Calculated properties

BEEF-vdW on rescaled rev-vdW-DF2 geometries gives inward migration of Cl at the NiSi2(111) surface with Si termination (2.0 Cl atoms/nm², from its most stable site up to 2.58 Å deep to that 2.58 to 5.16 Å deep) (remark: not checked against measurements; a host atom moved far off its site; metastable, as a structure with a displaced host atom lies over 1 eV lower; a whole plane shifted sideways, so it may depend on the slab's size) an overall energy barrier without zero-point correction of 1.00 eV. r2SCAN+rVV10 predicts that the ligand transfer F* + SOCl2 → Cl* + SOFCl, which hands Cl to a top Zn atom (originally bonded to 4 F and 1 O) on fluorinated wz-ZnO(10-10), 11.9 F nm⁻² (1.34 nm² cell) (remark: this method missed its lab check on barriers; the product has a lower form; the surface is metastable, as it has a lower form) has an Ea,overall (largest rise from any state to a later one, incl. desorption) of 0.84 eV. RPBE//r2SCAN+rVV10 predicts that the etch step *NbO + *Cl → NbOCl(g) (the Nb is an adatom, and takes Cl from the terrace) on Nb(110) with its terrace covered by 4.9 Cl per nm² (1.23 nm² cell) (remark: not checked against measurements; the open-shell product is less sure; the saddle may be that of another motion) has an Ea,overall (largest rise from any state to a later one, incl. desorption) of 3.72 eV. ωB97M-V//r2SCAN+rVV10 with a CCSD(T) cluster correction gives the etch step (*O)2Si(OH)2 + HF(g) + H2O(g) → (*O)SiF(OH)2 + *OH + H2O(g) (HF breaking the Si-O back bond, with H2O as the proton's relay) on OH-terminated α-quartz SiO2(0001) (9.7 geminal silanols/nm²) (1.44 nm² cell) (remark: r2SCAN+rVV10 missed its lab check on barriers; a better way to the gas may need less) an Ea,overall (largest rise from any state to a later one, incl. desorption) of 1.52 eV. rev-vdW-DF2 predicts that outward hopping of atomic C at the Ta(110) facet (1.6 C atoms/nm², from its most stable site up to 2.15 Å deep to that on the surface) has an overall energy barrier without zero-point correction of 1.26 eV, a ΔZPE‡ of -0.05 eV and a pre-exp. factor (300 °C) of 1e+13 s⁻¹. rev-vdW-DF2//r2SCAN+rVV10 gives the etch step *RuO + *Cl → RuOCl(g) (the Ru is an adatom, and takes Cl from the terrace) on Ru(0001) with its terrace covered by 6.0 Cl per nm² (1.01 nm² cell) (remark: not checked against measurements; a structure isn't fully relaxed; its electronic state is in doubt; other bonds change too; the open-shell product is less sure; the product is barely a minimum) an Ea,overall (largest rise from any state to a later one, incl. desorption) of 4.39 eV. r2SCAN+rVV10 on rescaled rev-vdW-DF2 geometries gives outward diffusion of C at the Si-terminated C54-TiSi2(111) surface (axes a < b < c, 1.5 C atoms/nm², from its most stable site 2.15 to 4.3 Å deep to that up to 2.15 Å deep) (remark: not checked against measurements; the clean surface is partly reconstructed) an overall energy barrier without zero-point correction of 0.55 eV. rev-vdW-DF2//r2SCAN+rVV10 predicts that the etch step *MoF + *F → MoF2(g) (the Mo is an adatom, and takes F from the terrace) on Mo(110) with its terrace covered by 0.9 F per nm² (1.12 nm² cell) (remark: not checked against measurements; a higher saddle may lie on the way; the open-shell product is less sure) has an Ea,overall (largest rise from any state to a later one, incl. desorption) of 5.16 eV. rev-vdW-DF2//r2SCAN+rVV10 gives the etch step (*Si)2(*SiCl)Si• + CCl4(g) → (*Si)2(*SiCl)SiCl + CCl3(g) (the dangling bond taking Cl from CCl4) on Cl/Si(100)-(2×1) with Cl-Si-Si-Cl dimers (1.18 nm² cell) (remark: r2SCAN+rVV10 missed its lab check on barriers; no saddle was found; semilocal DFT tends to lower or remove radicals' barriers) an effective activation energy Ea,eff (largest rise from any state to any subsequent state, desorption included) of 0.25 eV. rev-vdW-DF2 gives inward diffusion of O at the Si-terminated CoSi2(111) surface (2.0 O atoms/nm², from its most stable site on the surface to that up to 2.58 Å deep) (remark: not checked against measurements; the thin clean slab is slightly more stable with its upper planes slid) an overall energy barrier without zero-point correction of 1.96 eV, a ΔZPE‡ of -0.01 eV and a pre-exp. factor (300 °C) of 4.3e+12 s⁻¹. rev-vdW-DF2//r2SCAN+rVV10 predicts that the ligand transfer F* + Hacac → acac* + HF, which hands acac to a top Hf atom (originally bonded to 5 F and 1 O) on amorphous HfO2 with 6.7 F/nm² (1.19 nm² cell) (remark: r2SCAN+rVV10 missed its lab check on barriers; a higher saddle may lie on the way; one patch of a glass that a learned potential made; the barrier may be largely the molecule's release from another site; the product has a lower form; the saddle may be that of another motion; the surface is metastable, as it has a lower form) has an Ea,overall (largest rise from any state to a later one, incl. desorption) of 1.74 eV. r2SCAN+rVV10 predicts that the ligand transfer F* + Sn(acac)2 → acac* + SnF(acac), which hands acac to the added Al atom (originally bonded to 5 F) on α-AlF3(01-12) plus one AlF3 unit (1.92 nm² cell) (remark: this method missed its lab check on barriers; a barrierless path may exist; a lower path may exist; the product has a lower form) has an Ea,overall (largest rise from any state to a later one, incl. desorption) of 1.62 eV.